With r2SCAN+rVV10, we obtain for one H2 molecule in vitreous MgAl<sub>2</sub>O<sub>4</sub> (at one cell's bottleneck, in a ring of 3 Al, 1 Mg and 4 O atoms, centred 1.68 Å from the nearest atom of the undisturbed glass, closest contact H to Al 1.89 Å, at the transition state) (remark: a learned potential made the glass) a harmonic wavenumber ν̃ of the highest-frequency guest mode in a rigid glass matrix of 4340 cm⁻¹, a harmonic wavenumber ν̃ of the 2nd highest guest mode in a rigid glass matrix of 1250 cm⁻¹, a 3rd highest harmonic frequency of the guest (host atoms fixed) of 1020 cm⁻¹, a 4th highest harmonic frequency from the guest-only partial Hessian of 820 cm⁻¹ and a 5th highest harmonic frequency from the guest-only partial Hessian of 450 cm⁻¹.
Calculations on one HCl molecule in vitreous GeSe<sub>2</sub> (solute at rest in its lowest-energy site in one amorphous cell, centred 3.39 Å from the nearest atom of the solute-free host, minimum solute–host separation r(H–Se) = 2.34 Å) with r2SCAN+rVV10 (remark: a learned potential made the glass) yield a harmonic wavenumber ν̃ of the highest-frequency guest mode in a rigid glass matrix of 2380 cm⁻¹, a harmonic wavenumber ν̃ of the 2nd highest guest mode in a rigid glass matrix of 490 cm⁻¹, a 3rd highest harmonic frequency of the guest (host atoms fixed) of 440 cm⁻¹, a 4th highest harmonic frequency from the guest-only partial Hessian of 110 cm⁻¹, a 5th highest harmonic frequency from the guest-only partial Hessian of 80 cm⁻¹ and a 6th highest harmonic frequency from the guest-only partial Hessian of 40 cm⁻¹.
With r2SCAN+rVV10, we obtain for one Kr atom in vitreous Al<sub>2</sub>SiO<sub>5</sub> (solute at rest in its lowest-energy site in one amorphous cell, centred 2.47 Å from the nearest atom of the solute-free host, minimum solute–host separation r(Kr–O) = 2.85 Å) (remark: a learned potential made the glass; bonds of the glass change; counted from a lower form of the glass) a harmonic wavenumber ν̃ of the highest-frequency guest mode in a rigid glass matrix of 170 cm⁻¹, a harmonic wavenumber ν̃ of the 2nd highest guest mode in a rigid glass matrix of 110 cm⁻¹ and a 3rd highest harmonic frequency of the guest (host atoms fixed) of 80 cm⁻¹.
With r2SCAN+rVV10, we obtain for one H2O molecule in vitreous GeS<sub>2</sub> (solute at rest in its lowest-energy site in one amorphous cell, centred 2.37 Å from the nearest atom of the solute-free host, minimum solute–host separation r(O–Ge) = 2.00 Å) (remark: a learned potential made the glass; bonds of the glass change) a harmonic wavenumber ν̃ of the highest-frequency guest mode in a rigid glass matrix of 3290 cm⁻¹, a harmonic wavenumber ν̃ of the 2nd highest guest mode in a rigid glass matrix of 3190 cm⁻¹, a 3rd highest harmonic frequency of the guest (host atoms fixed) of 1520 cm⁻¹, a 4th highest harmonic frequency from the guest-only partial Hessian of 840 cm⁻¹, a 5th highest harmonic frequency from the guest-only partial Hessian of 740 cm⁻¹ and a 6th highest harmonic frequency from the guest-only partial Hessian of 430 cm⁻¹.
Calculations on one He atom in Si<sub>40</sub>O<sub>70</sub> model of amorphous SiOₓ with x = 1.75 (solute at rest in its lowest-energy site in one amorphous cell, centred 3.08 Å from the nearest atom of the solute-free host, minimum solute–host separation r(He–O) = 3.10 Å) with r2SCAN+rVV10 (remark: the glass is a bond-switching model) yield a harmonic wavenumber ν̃ of the highest-frequency guest mode in a rigid glass matrix of 90 cm⁻¹.